Simulation summary

Formula & Symmetry & System & Theory & Remark & Result \\
\hline
LaScNiS3 & P21/m & P substituting for S (4-fold site), 1 in 12 & PBE0 & - & calculated energy separation between the highest filled and lowest empty states 0.000 eV \\
CdHgZnTe$_{3}$ & P3m1, No. 156 & - & WC & doubtful: the gap is so narrow that the bands may be crossed or inverted & calculated minimum direct band gap 0.024 eV \\
ScBi$_{2}$S$_{4}$Cl(0 1 0) surface & C2/m, No. 12 & 9.8 Å film & SOGGA & - & ionization energy 5.7 eV \\
CrAlF6 & R-3 & - & SevenNet-0 (machine-learned potential) & - & elastic stiffness c44 60.50 GPa; Poisson's ratio (Hill) 0.068; longitudinal wave speed c$_{L}$ in a polycrystal 5.515 km/s; isotropic aggregate V$_{S}$ 3.756 km/s; Debye temperature (elastic) 527.9 K \\
Ti$_{2}$GaC(11-20) surface & R3m, No. 160 & 7.6 Å film & HSE06 & - & electron work function 2.8 eV \\
VZn$_{7}$ & Fm-3m, No. 225 & Vac$_\text{Zn}^{0}$ center (next to 2 V and 10 Zn), 32-atom cell & HISS & - & mean density of states in a window of roughly ±0.4 eV centred on E$_{F}$ 0.290 states/eV per atom; near-E$_{F}$ spin polarization -12.36 %; total spin moment per cell 11.6 μB; maximum atom-resolved spin moment 2.712 μB \\
YZrZn2 & Fm-3m & (110) surface, 9.6 Å film & BEEF-vdW & doubtful: it includes the strain energy of another functional's geometry & surface energy per unit area 1.3 J/m^2 \\
ZnVO$_{3}$(0 0 1) surface & P-1, No. 2 & 15.0 Å film & r2SCAN & - & ionization energy 5.3 eV \\
V$_{2}$MoAu(1 0 0) surface & P4/nmm, No. 129 & 9.2 Å film & r2SCAN & - & surface energy per unit area 2.5 J/m^2 \\
Sr$_{2}$Pd$_{4}$P$_{3}$(1 0 0) surface & I-4m2, No. 119 & 4.2 Å film & PBEsol & - & electron work function 3.8 eV \\
RbKAg$_{2}$Te$_{2}$ & P-3m1, No. 164 & - & WC & - & conduction-band effective mass 0.07 mₑ \\
K$_{2}$PtSb$_{2}$ & Cmcm, No. 63 & - & HISS & - & calculated band gap 1.3 eV \\